Q: What does ωB97M-V/SMD//B3LYP-D4 with no outer waters give for the aqueous conversion of [Co(SO4)2(H2O)4]²⁻ (octahedral, quartet, ligand bound by 2 sulfuryl O) to [Co(SO4)2(H2O)3]²⁻ (square pyramidal, quartet, ligand bound by 2 sulfuryl O) (balanced by liquid water; ligand, in any protonation state: sulfate) (remark: not checked against measurements)?
A: The standard Gibbs energy change at 25 °C is 18.8 kJ/mol.

Task: estimate the r²SCAN-D4/SMD//B3LYP-D4 with no outer waters result for the aqueous conversion of [Pb(C2H3N3)(H2O)5]²⁺ (distorted pentagonal pyramidal, singlet, ligand bound by 1 ring N, protonated at ring N) to [Pb(C2H3N3)(H2O)4]²⁺ (square pyramidal, singlet, ligand bound by 1 ring N, protonated at ring N) (balanced by liquid water; ligand, in any protonation state: 1,2,4-triazole) (remark: not checked against measurements).
Answer: standard Gibbs energy change at 25 °C -4.7 kJ/mol

Task: estimate the ωB97M-V/SMD//B3LYP-D4 with no outer waters result for the aqueous conversion of [La(H3SiO4)(H2O)7]²⁺ (square antiprismatic, singlet, ligand bound by 1 O, protonated at O ×3) to [La(H3SiO4)(H2O)5]²⁺ (octahedral, singlet, ligand bound by 1 O, protonated at O ×3) (balanced by liquid water; ligand, in any protonation state: silicate) (remark: not checked against measurements).
Answer: standard Gibbs energy change at 25 °C 13.9 kJ/mol

Task: estimate the PBE0-D3(BJ)/SMD//B3LYP-D4 with no outer waters result for the aqueous conversion of [Ag(NO3)(H2O)3] (distorted tetrahedral, singlet, ligand bound by 1 O) to [Ag(NO3)(H2O)] (linear, singlet, ligand bound by 1 O) (balanced by liquid water; ligand, in any protonation state: nitrate) (remark: not checked against measurements).
Answer: standard Gibbs energy change at 25 °C -8.1 kJ/mol

Task: estimate the r²SCAN-D4/SMD//B3LYP-D4 with no outer waters result for the aqueous conversion of [MoO(OH)2(H2O)3]⁺ (distorted octahedral, doublet) to [MoO(OH)2(H2O)2]⁺ (square pyramidal, doublet) (atom balance closed with H2O(liq)) (remark: not checked against measurements).
Answer: standard Gibbs energy change at 25 °C 13.0 kJ/mol

Q: What does r²SCAN-D4/SMD//B3LYP-D4 with no outer waters give for the aqueous conversion of [Cu(HS)(H2O)4]⁺ (square pyramidal, doublet) to [Cu(HS)(H2O)3]⁺ (square planar, doublet) (balanced by liquid water; ligand, in any protonation state: sulfide) (remark: not checked against measurements)?
A: The standard Gibbs energy change at 25 °C is 10.5 kJ/mol.

Q: What does ωB97M-V/SMD//B3LYP-D4 with 12 explicit outer waters and a learned potential's vibrations give for the aqueous conversion of [VO2F2]⁻ (tetrahedral, singlet) to [VO2F2(H2O)2]⁻ (octahedral, singlet) (atom balance closed with H2O(liq)) (remark: not checked against measurements; unsure by about 10 kJ/mol)?
A: The standard Gibbs energy change at 25 °C is 29.0 kJ/mol.

Q: What does r²SCAN-D4/SMD//B3LYP-D4 with no outer waters give for the aqueous conversion of [Ce(OH)4(H2O)2] (distorted octahedral, singlet) to [Ce(OH)4(H2O)] (trigonal bipyramidal, singlet) (balanced by liquid water) (remark: not checked against measurements)?
A: The standard Gibbs energy change at 25 °C is 10.3 kJ/mol.